Simulation summary

Task: estimate the MS1 result for the (110) facet of PbLiCsSe2 (C2/m) (8.6 Å film).
Answer: valence band maximum below the vacuum level 3.94 eV

Q: What does r2SCAN give for the (11-20) surface of Mg2CdZn2Se5 (R3m) (6.2 Å film)?
A: The valence band maximum below the vacuum level is 5.98 eV.

Q: What does r2SCAN give for a freestanding sheet of ZrHf2S4Se2?
A: The valence band maximum below the vacuum level is 6.29 eV.

Q: What does r2SCAN give for the (11-20) surface of Mg4SeTe3 (R3m) (6.7 Å film)?
A: The valence band maximum below the vacuum level is 5.91 eV.

Q: What does vdW-DF3-opt2 give for the (11-20) surface of ZnAl4As4Se (R3m) (4.0 Å film)?
A: The valence band maximum below the vacuum level is 5.79 eV.

Task: estimate the HISS result for the (010) surface of ZnSnPSb (Cc) (12.7 Å film).
Answer: valence band maximum below the vacuum level 5.35 eV

Task: estimate the PBEsol result for the (010) facet of SnAg2RaS4 (I222) (10.8 Å film).
Answer: valence band maximum below the vacuum level 5.26 eV

Q: What does MS0 give for the (110) facet of InRbPo (Cmcm) (8.9 Å film)?
A: The valence band maximum below the vacuum level is 4.11 eV.

Task: estimate the rSCAN result for the (110) facet of IrBaCsH6 (F-43m) (8.8 Å film).
Answer: valence band maximum below the vacuum level 4.25 eV

Task: estimate the PBEsol result for the (100) facet of CoSb2-type rhodium diphosphide (10.6 Å film).
Answer: valence band maximum below the vacuum level 5.34 eV

Q: What does r2SCAN give for the (10-10) facet of CrLiRb2Br6 (P-3m1) (6.3 Å film)?
A: The valence band maximum below the vacuum level is 6.02 eV.

Q: What does LDA give for the (100) facet of lithia (P42/mnm) (10.7 Å film)?
A: The valence band maximum below the vacuum level is 3.52 eV.

Q: What does TASK give for a sheet of HfZr2S3Se3 (Cm) (2 layers) (remark: doubtful)?
A: The valence band maximum below the vacuum level is 6.21 eV.

Q: What does PBEsol+D3(BJ) give for the (0001) facet of tellurium (P3121) (6.0 Å film)?
A: The valence band maximum below the vacuum level is 5.88 eV.
Experimentally, Te (P3121) has an ionisation energy of 4.9 eV (photoemission threshold).

Q: What does PBEsol give for the (010) facet of Zn2MgSrF8 (Cmmm) (7.0 Å film)?
A: The valence band maximum below the vacuum level is 7.92 eV.

Q: What does vdW-DF3-opt2 give for a freestanding sheet of InSb3STe5 (Cm) (3 layers) (remark: doubtful)?
A: The valence band maximum below the vacuum level is 5.30 eV.

Task: estimate the r2SCAN+D3(BJ) result for a freestanding sheet of Ga2InTe3 (Cm) (1 layer).
Answer: valence band maximum below the vacuum level 5.25 eV

Task: estimate the HISS result for the (110) surface of RbTlS (C2/m) (16.8 Å film).
Answer: valence band maximum below the vacuum level 4.15 eV

Q: What does PBEsol give for the (11-20) facet of PdLaAs (P63/mmc) (4.4 Å film)?
A: The valence band maximum below the vacuum level is 4.08 eV.

Task: estimate the r2SCAN result for the (001) surface of La2WN4 (Fddd) (16.4 Å film).
Answer: valence band maximum below the vacuum level 5.12 eV

Q: What does HSE06 give for the (100) facet of Ga2Y4O (I4/mmm) (4.5 Å film) (remark: doubtful: this k-mesh is coarse for a metal)?
A: The valence band maximum below the vacuum level is 2.60 eV.

Q: What does MS1 give for the (001) facet of FeNaGe2O6 (C2/c) (5.3 Å film) (remark: not the ground state)?
A: The valence band maximum below the vacuum level is 6.57 eV.

Task: estimate the HSEsol result for the (100) facet of Al2BP2As (I-4m2) (7.3 Å film).
Answer: valence band maximum below the vacuum level 5.42 eV

Task: estimate the HSE06 result for the (110) facet of ScNaCs2H6 (Fm-3m) (6.3 Å film).
Answer: valence band maximum below the vacuum level 5.31 eV

Task: estimate the HSE06 result for the (010) surface of KAs2 (C2/m) (10.9 Å film).
Answer: valence band maximum below the vacuum level 3.65 eV

Task: estimate the r2SCAN+rVV10 result for the (100) surface of Sr2In2O5 (C2/m) (4.8 Å film).
Answer: valence band maximum below the vacuum level 4.03 eV

Task: estimate the PBEsol result for the (110) facet of KRbCl2 (Fm-3m) (5.4 Å film).
Answer: valence band maximum below the vacuum level 5.55 eV

Task: estimate the r2SCAN+rVV10 result for the (110) facet of AcSCl (F-43m) (12.3 Å film).
Answer: valence band maximum below the vacuum level 5.14 eV

Q: What does rev-vdW-DF2 give for a sheet of TeSe2 (R-3m) (1 layer)?
A: The valence band maximum below the vacuum level is 5.70 eV.

Q: What does MS-B86bl give for the (11-20) facet of Al2In2PAs3 (P3m1) (10.3 Å film)?
A: The valence band maximum below the vacuum level is 5.08 eV.

Q: What does rMGGAC give for the (11-20) facet of Al4GaP2As3 (R3m) (7.9 Å film)?
A: The valence band maximum below the vacuum level is 6.00 eV.

Task: estimate the rev-vdW-DF2 result for the (100) surface of Ga3Al2Sb5 (C2) (4.8 Å film).
Answer: valence band maximum below the vacuum level 4.62 eV